DFT results

hexagonal Hf-Al compound HfAl(11-20) surface in No. 187, 6.1 Å thick film by PET-OMat-S (machine-learned potential) → surface energy 1.35 J/m2
rhombohedral CdHgSSe(11-20) surface in No. 160, 8.5 Å thick film by GGA-PBEsol → surface energy 0.27 J/m2
D023 ZrAl3 in I4/mmm, (100) surface, 10.0 Å film by GGA-PBEsol (remark: doubtful: it includes the strain energy of another functional's geometry) → surface energy 1.87 J/m2
orthorhombic scandium tantalum niobium oxide (Sc2TaNbO8) in No. 65, (010)-oriented surface, 10.4 Å thick film by r²SCAN+D3(BJ)-ATM → surface energy 0.79 J/m2
orthorhombic TaNbAsP(100) surface in No. 44, 6.7 Å thick film by GGA-PBEsol → surface energy 2.64 J/m2
tetragonal Sr-Ag-Sn compound SrAg2Sn2(100) surface in No. 139, 9.2 Å thick film by LDA → surface energy 0.89 J/m2
Mn3Ir in P63/mmc, (0001) surface, 4.0 Å film by GGA-PBEsol (remark: doubtful) → surface energy 2.94 J/m2
δ-tungsten mononitride(11-20) surface in No. 187, 8.5 Å thick film by GGA-PBE (remark: doubtful: it includes the strain energy of another functional's geometry) → surface energy 1.62 J/m2